* Ba-substituted polar orthorhombic ZrO2 with Ba on 3.12% of cation sites and 1.56% of the O sites vacant to compensate it, film orientation (111), biaxial strain -2%, alloy model: one Zr31BaO63 SQS, domain state: single, tensor axes: 1 = long axis, 3 = P direction from the fluorite reference: DFT-PBEsol (remark: not checked against measurements) piezoelectric stress coefficient e33 -2.26 C/m2, piezoelectric stress coefficient e31 -1.26 C/m2, piezoelectric stress coefficient e32 -2.26 C/m2, piezoelectric stress coefficient e15 -0.17 C/m2, piezoelectric stress coefficient e24 0.72 C/m2
* Sc-substituted polar orthorhombic ZrO2 with Sc on 6.25% of cation sites and 1.56% of the O sites vacant to compensate it, film orientation (001), biaxial strain -1%, alloy model: one Zr30Sc2O63 SQS, domain state: single, tensor axes: 1 = long axis, 3 = P direction from the fluorite reference: DFT-r2SCAN (remark: not checked against measurements) piezoelectric stress coefficient e33 -0.91 C/m2, piezoelectric stress coefficient e31 -1.10 C/m2, piezoelectric stress coefficient e32 -1.69 C/m2, piezoelectric stress coefficient e15 -0.13 C/m2, piezoelectric stress coefficient e24 0.78 C/m2
* Mg-Zr co-doped wurtzite GaN with 16.7% Mg and 16.7% Zr on the cation sites, single-domain (0001) epitaxial film, +2% biaxial strain, alloy modeled by one Ga32Mg8Zr8N48 SQS: DFT (LDA) (remark: not checked against measurements) piezoelectric stress coefficient e33 2.62 C/m2, piezoelectric stress coefficient e31 -0.42 C/m2, piezoelectric stress coefficient e15 -0.20 C/m2, e31,eff of a substrate-clamped thin film -1.84 C/m2
* Be-Ge co-doped wurtzite AlN with 8.33% Be and 8.33% Ge on the cation sites, zero stress, one Al40Be4Ge4N48 special quasirandom structure (SQS), single-domain: DFT-HSE06 (remark: not checked against measurements) piezoelectric stress coefficient e33 1.42 C/m2, piezoelectric stress coefficient e31 -0.55 C/m2, piezoelectric stress coefficient e15 -0.27 C/m2, e31,eff of a substrate-clamped thin film -0.95 C/m2
* wurtzite AlN with Hf on 18.8% of the cation sites and compensating vacancies on 6.25% of the cation sites, stress-free, one quasi-random Al36Hf9N48 cell, single domain: DFT-HSE06 (remark: not checked against measurements) piezoelectric stress coefficient e33 2.89 C/m2, piezoelectric stress coefficient e31 -0.43 C/m2, piezoelectric stress coefficient e15 -0.30 C/m2, e31,eff of a substrate-clamped thin film -1.84 C/m2
* Mg-Zr co-doped wurtzite Al0.75Sc0.25N with 8.33% Mg and 8.33% Zr on the cation sites, zero stress, one Al28Sc12Zr4Mg4N48 special quasirandom structure (SQS), single-domain: DFT (LDA) (remark: not checked against measurements) piezoelectric stress coefficient e33 3.22 C/m2, piezoelectric stress coefficient e31 -0.85 C/m2, piezoelectric stress coefficient e15 -0.26 C/m2, e31,eff of a substrate-clamped thin film -3.64 C/m2
* wurtzite Ga0.75Sc0.25N with Y on 16.7% of the cation sites, stress-free, one quasi-random Ga28Sc12Y8N48 cell, single domain: r²SCAN+rVV10 (remark: not checked against measurements) piezoelectric stress coefficient e33 2.30 C/m2, piezoelectric stress coefficient e31 -0.62 C/m2, piezoelectric stress coefficient e15 -0.29 C/m2, e31,eff of a substrate-clamped thin film -2.10 C/m2
* Ta/N co-substituted polar orthorhombic Hf0.5Zr0.5O2, Ta at 6.25% of the cation sublattice and N at 3.12% of the anion sublattice, unstressed, one Hf15Zr15Ta2O62N2 special quasi-random structure, single-domain, long axis labelled 1, positive 3 along the polarization relative to the fluorite parent phase: DFT-HSE06 (remark: not checked against measurements) piezoelectric stress coefficient e33 -1.30 C/m2, piezoelectric stress coefficient e31 -2.14 C/m2, piezoelectric stress coefficient e32 -1.64 C/m2, piezoelectric stress coefficient e15 -0.39 C/m2, piezoelectric stress coefficient e24 0.61 C/m2
* wurtzite Al0.67Sc0.33N with Ga on 8.33% of the cation sites, stress-free, one quasi-random Al28Sc16Ga4N48 cell, single domain: DFT (LDA) (remark: not checked against measurements) piezoelectric stress coefficient e33 2.76 C/m2, piezoelectric stress coefficient e31 -0.80 C/m2, piezoelectric stress coefficient e15 -0.27 C/m2, e31,eff of a substrate-clamped thin film -2.81 C/m2
* Pca2₁ Hf0.5Zr0.5O2 with 12.5% Ce on the cation sites, film orientation (001), biaxial strain +2%, alloy model: one Hf14Zr14Ce4O64 SQS, domain state: single, tensor axes: 1 = long axis, 3 = P direction from the fluorite reference: DFT (LDA) (remark: not checked against measurements) piezoelectric stress coefficient e33 -2.32 C/m2, piezoelectric stress coefficient e31 -2.05 C/m2, piezoelectric stress coefficient e32 -1.64 C/m2, piezoelectric stress coefficient e15 -0.34 C/m2, piezoelectric stress coefficient e24 0.59 C/m2
* wurtzite AlN with Ca on 16.7% of the cation sites and Zr on 16.7% of the cation sites, (0001) film at +1% biaxial strain, one quasi-random Al32Ca8Zr8N48 cell, single domain: DFT-PBEsol (remark: not checked against measurements) piezoelectric stress coefficient e33 2.17 C/m2, piezoelectric stress coefficient e31 -0.67 C/m2, piezoelectric stress coefficient e15 -0.27 C/m2, e31,eff of a substrate-clamped thin film -1.99 C/m2
* Sr-Zr co-doped wurtzite GaN with 12.5% Sr and 12.5% Zr on the cation sites, zero stress, one Ga36Sr6Zr6N48 special quasirandom structure (SQS), single-domain: DFT-HSE06 (remark: not checked against measurements) piezoelectric stress coefficient e33 0.94 C/m2, piezoelectric stress coefficient e31 -0.41 C/m2, piezoelectric stress coefficient e15 -0.28 C/m2, e31,eff of a substrate-clamped thin film -0.80 C/m2